Simulation summary

compound, system, method, remark, stable charge from the valence band maximum to the conduction band minimum of Si₀.₅Ge₀.₅ [e]
regular Si-Si bond near the SiO₂/relaxed Si₀.₅Ge₀.₅(001) interface, 0.7 Å into the Si0.5Ge0.5 from interface 2, TASK, one site in one model; shallow levels aren't counted, 0.00